Task: estimate the PBEsol result for ordered Zr0.2Ti0.8N(100) (C2/m) (film thickness 8.8 Å).
Answer: D(E) averaged from about 0.2 eV below to about 0.2 eV above EF 0.427 states/eV per atom

Q: What does MS2 give for B2ScTa (Pmn2_1)?
A: The D(E) averaged from about 0.2 eV below to about 0.2 eV above EF is 0.489 states/eV per atom.

Task: estimate the LDA result for a sheet of C2As2Te (P-3m1) (2 layers).
Answer: D(E) averaged from about 0.2 eV below to about 0.2 eV above EF 0.222 states/eV per atom

Q: What does r2SCAN give for a (110)-oriented slab of Mo (~9 Å thick, outermost Mo replaced by Ta)?
A: The D(E) averaged from about 0.2 eV below to about 0.2 eV above EF is 0.638 states/eV per atom.

Q: What does PBEsol give for delafossite CoO2Pd(11-20) (R-3m) (film thickness 5.7 Å)?
A: The D(E) averaged from about 0.2 eV below to about 0.2 eV above EF is 0.726 states/eV per atom.

Q: What does PBEsol give for the (100) surface of CoB (Pnma) (12.7 Å film) (remark: doubtful)?
A: The D(E) averaged from about 0.2 eV below to about 0.2 eV above EF is 0.494 states/eV per atom.

Task: estimate the PBE+D3 result for Ag(111) (film thickness 14.0 Å).
Answer: D(E) averaged from about 0.2 eV below to about 0.2 eV above EF 0.274 states/eV per atom

Q: What does PBE+rVV10L give for a 2D form of AsFe2I (P4mm) (2-layer stack)?
A: The D(E) averaged from about 0.2 eV below to about 0.2 eV above EF is 0.615 states/eV per atom, the spin polarisation in the vicinity of the Fermi level is 6.65 % and the maximum local spin moment is 2.449 μ_B.

Task: estimate the PBEsol result for AlNi(11-20) (R-3m) (film thickness 5.4 Å).
Answer: D(E) averaged from about 0.2 eV below to about 0.2 eV above EF 0.594 states/eV per atom

Task: estimate the PBEsol result for CGe4Si3(11-20) (P3m1) (film thickness 5.6 Å).
Answer: D(E) averaged from about 0.2 eV below to about 0.2 eV above EF 0.253 states/eV per atom

Q: What does LDA give for a 2D form of NiPS3 (C2/m) (1 monolayer) (remark: not the ground state; doubtful)?
A: The D(E) averaged from about 0.2 eV below to about 0.2 eV above EF is 0.527 states/eV per atom and the spin polarisation in the vicinity of the Fermi level is 1.32 %.

Q: What does PBE give for SnTi3(001) (Cmcm) (film thickness 7.1 Å)?
A: The D(E) averaged from about 0.2 eV below to about 0.2 eV above EF is 1.873 states/eV per atom.

Task: estimate the PBEsol result for rutile-type IrO2(001) (film thickness 4.7 Å).
Answer: D(E) averaged from about 0.2 eV below to about 0.2 eV above EF 1.040 states/eV per atom

Q: What does PBE give for the (001) surface of CdO (Fm-3m) (16.5 Å film)?
A: The D(E) averaged from about 0.2 eV below to about 0.2 eV above EF is 0.043 states/eV per atom.

Task: estimate the PBE result for the (001) surface of Ta2VC3 (Immm) (18.6 Å film).
Answer: D(E) averaged from about 0.2 eV below to about 0.2 eV above EF 0.534 states/eV per atom

Q: What does r2SCAN give for hcp Cu(0001) (P6_3/mmc) (film thickness 8.3 Å)?
A: The D(E) averaged from about 0.2 eV below to about 0.2 eV above EF is 0.343 states/eV per atom.